Computed values

- Sr3Pd2Al9 [Immm]: r2SCAN meta-GGA bare conduction-electron plasma energy Ep 3.25 eV, smallest principal value of unscreened ħω_p 2.90 eV, energy of the lowest-lying plasmon 13.16 eV, −Re(ε)/Im(ε) at a wavelength of 633 nm 0.14, solar absorptance αs (opaque) 40 %, T_lum (film thickness 10 nm) 23 %